SevenNet-l3i5 (machine-learned potential) run on Sr3Zr2PbO9 (P4/mmm) finished: lowest optical phonon at the zone centre (negative if imaginary) = -87.31 cm⁻¹
PBEsol run on ZrSiO4 (F-43m, No. 216), using the TiSiO4 cell parameters finished: lowest optical phonon at the zone centre (negative if imaginary) = -229.8 cm⁻¹, mean electronic relative permittivity = 2.296 [expt.: unstrained ZrSiO4 (phase not stated): electronic permittivity 3.8 (refractive index squared)]
PET-MAD-S 1.6 (machine-learned potential) run on HfZrB2 (Pmc21) finished: lowest optical phonon at the zone centre (negative if imaginary) = 122.3 cm⁻¹
SevenNet-l3i5 (machine-learned potential) run on Li2NbBiO6 (R-3) finished: lowest optical phonon at the zone centre (negative if imaginary) = 112.0 cm⁻¹
PET-OMAD-S (machine-learned potential) run on GaAlNAs (P-6m2, No. 187) finished: lowest optical phonon at the zone centre (negative if imaginary) = -372.4 cm⁻¹
PBE run on CuPt-ordered InGaP2 (R3m) finished: lowest optical phonon at the zone centre (negative if imaginary) = 65.17 cm⁻¹
PBEsol run on ordered Sc0.5In0.5N (R-3m, No. 166), (0001) biaxial strain, ε_∥ = +2%, ε_⊥ = 0 finished: lowest optical phonon at the zone centre (negative if imaginary) = 119.3 cm⁻¹
GFN1-xTB (tight binding) run on B20 CoSi (P213), +1.5% biaxial strain in the (111) plane, other dimensions held finished: lowest optical phonon at the zone centre (negative if imaginary) = 154.0 cm⁻¹
PET-MAD-S 1.6 (machine-learned potential) run on Na6SbBi (P-6m2, No. 187) finished: lowest optical phonon at the zone centre (negative if imaginary) = 35.17 cm⁻¹
SevenNet-l3i5 (machine-learned potential) run on CoCuAl2 (P4/mmm, No. 123), at 2 GPa (remark: doubtful: it relaxed to a cell whose proportions differ from the given one's by over 8%) finished: lowest optical phonon at the zone centre (negative if imaginary) = 126.5 cm⁻¹
r2SCAN run on Ca6BiPbN2 (Fm-3m, No. 225) finished: lowest optical phonon at the zone centre (negative if imaginary) = 72.66 cm⁻¹
LDA run on alpha-alane (AlH3), +2% uniaxial deformation along [0001] finished: lowest optical phonon at the zone centre (negative if imaginary) = 267.1 cm⁻¹
PET-MAD-S 1.6+D3(BJ) (machine-learned potential) run on GaAl4As5 (Imm2) finished: lowest optical phonon at the zone centre (negative if imaginary) = 69.55 cm⁻¹
LDA run on tetragonal BaTiO3 (P4mm, No. 99), ε_biax = +3% in the (100) plane finished: lowest optical phonon at the zone centre (negative if imaginary) = -233.0 cm⁻¹
PBE run on NiGeAs (F-43m) finished: lowest optical phonon at the zone centre (negative if imaginary) = 136.8 cm⁻¹
Stillinger-Weber (force field) run on ordered MoS0.5Se1.5, 2D sheet, in-plane ε_xx = ε_yy = +1.5% finished: lowest optical phonon at the zone centre (negative if imaginary) = 123.2 cm⁻¹
PBEsol run on InGaAsSb (R3m, No. 160) finished: lowest optical phonon at the zone centre (negative if imaginary) = 41.60 cm⁻¹
PET-OMAD-S (machine-learned potential) run on Ta2O5 (Cmmm), +3% uniaxial strain along [100], other dimensions held finished: lowest optical phonon at the zone centre (negative if imaginary) = -66.72 cm⁻¹
PBE run on Mg5ZnO6 (P2/m, No. 10), -2.4% uniaxial deformation along [001] finished: lowest optical phonon at the zone centre (negative if imaginary) = 145.5 cm⁻¹, mean electronic relative permittivity = 3.433, long-wavelength refractive index (mean over directions) = 1.853
r2SCAN run on NiPt2 (Fm-3m, No. 225) (remark: doubtful) finished: lowest optical phonon at the zone centre (negative if imaginary) = 143.4 cm⁻¹
PET-OMAD-S (machine-learned potential) run on θ-Al2O3 (C2/m), +1% uniaxial strain along [010], other dimensions held finished: lowest optical phonon at the zone centre (negative if imaginary) = 189.6 cm⁻¹
PET-OMat-S (machine-learned potential) run on Ni2AlGe (Fm-3m, No. 225), using the Ni2MnGe cell parameters finished: lowest optical phonon at the zone centre (negative if imaginary) = 143.4 cm⁻¹
PET-OMat-S (machine-learned potential) run on MgHg4Se3Te2 (R3m, No. 160) finished: lowest optical phonon at the zone centre (negative if imaginary) = 15.49 cm⁻¹
MACE-MPA-0 (machine-learned potential) run on WO3 (P-42_1m, No. 113), +0.5% uniaxial deformation along [110] finished: lowest optical phonon at the zone centre (negative if imaginary) = 23.16 cm⁻¹